Formula  Symmetry  Functional  Volume per atom [Å³ per atom]
CaCu2Ge2Y  P-3m1  HSE06  19.8
ordered Sn0.375Ge0.625  P-43m  r2SCAN  27.3